Calculated properties

| Crystal | System | Functional | Remark | Result |
|---|---|---|---|---|
| atomic F adsorbed on bare Ge(111), with adatoms and rest atoms (2×2) | coverage 0.60 per nm² | r²SCAN+rVV10 | this method missed its lab check; the gap nearly closes, so it's sensitive to the cell and method | electronic adsorption energy ΔE_ads, exothermic negative -4.45 eV; adsorption energy using one-half the total energy of free F2 as the zero -3.59 eV |
| the reaction MoO(PhEt)* → Mo(PhEt)* + O* on Mo(321) | PhEt: ethylbenzene | optB88-vdW//rev-vdW-DF2 | the same calculation in rev-vdW-DF2 missed its lab check | E_a from the adsorbed reactant 0.97 eV |
| 0.25 ML O(hcp)/Ru(0001)-(2×2) | surface Ru atom (bonded to H and 9 Ru, and to C of the adsorbate; 1.1 Å below the adsorbate-free surface's top heavy atom) beside intact adsorbed CoCp2, adsorbed at an areal density of 0.99/nm² | PBEsol ΔSCF on r²SCAN+rVV10 geometries | its lab check passed, but had no case like this | Ru 3d5/2 BE (vs. E_F, one-point calibration to experiment) 279.67 eV; Ru 3d5/2 binding energy shift relative to the substrate peak -0.32 eV |
| SiO2 on Si(001) under 1.5% biaxial compression | O atom (bonded to 2 Si at 1.59 Å with an angle of 167°; 5.8 Å into the amorphous SiO2 from the interface) in a stack | PBEsol ΔSCF on HSE06 geometries | atoms' shifts narrowly missed their lab check; one small model of the interface | core-level shift (CLS) of O 1s from its mean binding energy at interior sites of the amorphous SiO2 -0.08 eV; O 1s BE shift due to initial-state effects, relative to the average BE inside the a-SiO2 layer -0.17 eV; screening contribution to the O 1s binding energy shift relative to the average in the amorphous SiO2 interior 0.09 eV |
| monoclinic HfO2 | Co_Hf, total spin moment of 4 μB in the -1 charge state and 3 μB in the -2 charge state | HSE | from an extrapolated curve; such barriers missed their lab check, and real ones can be far lower | electron capture barrier E_b (classical, CCD, initial charge state q = -1) 1.69 eV |
| a-Si:H (10% H, H12Si108 cell) | reaction Si-Si + H2O → Si-OH + H-Si of one molecule with one Si-Si bond, at one 2.45 Å bond picked for a low transition state, with the attacked Si bonded to 1 H and 3 Si, and the leaving Si to 4 Si at angles of 109°, 119° and 122° to the bond | r²SCAN on r²SCAN+rVV10 geometries | the same calculation in r2SCAN+rVV10 missed its lab check on reaction energies; a learned potential made the glass; some cells of the glass have a lower form; includes a settling of the glass itself | reaction energy ΔE referenced to the isolated molecule and the bare glass, negative if favorable -1.84 eV |
| amorphous SiO2 with 4.1 OH/nm² | reaction O-H* + O-Hf(NEtMe)3* → (O)2Hf(NEtMe)2* + HNEtMe (later ligand exchange; following O-H* + Hf(NEtMe)4 → O-Hf(NEtMe)3* + HNEtMe; the grafted Hf is bonded to one O of the surface), slab model with a 1.45 nm² lateral cell | RPBE//r²SCAN+rVV10 | r2SCAN+rVV10 missed its lab check on barriers; may be largely strain; one patch of a glass that a learned potential made | E_a 0.16 eV; reverse activation barrier measured from the adsorbed final state 0.64 eV; maximum uphill energy along the full pathway through desorption, from any state to any later one 0.16 eV |
| the gas-phase reaction Y(NEtMe)3 → YH(NEtMe)2 + MeN=CHMe | - | ωB97M(2)//PBE0-D3(BJ) | not checked against measurements | reaction enthalpy ΔH_r at T = 298 K 174.6 kJ mol⁻¹ |